According to r2SCAN+rVV10, a film of AlP(110) on FeSi(110) has a work of separation of 1.94 J/m², a shortest distance across of 2.16 Å and an interface dipole of -0.670 eV.
According to r2SCAN+rVV10, R-3 In6WO12(0001) on R-3 MgPdF6(0001) has a work of separation of 0.583 J/m², a shortest distance across of 1.98 Å and an interface dipole of -1.80 eV.
At the r2SCAN+rVV10 level, a film of hexagonal GaN(10-10) on SrO(100) shows a work of separation of 1.10 J/m², a shortest distance across of 1.96 Å and an interface dipole of 2.99 eV.
At the r2SCAN+rVV10 level, P4/mmm SrNb4O6(001) on R-3m RbSmSe2(11-20) (remark: this method failed a lab check: work of separation) shows a work of separation of 0.778 J/m².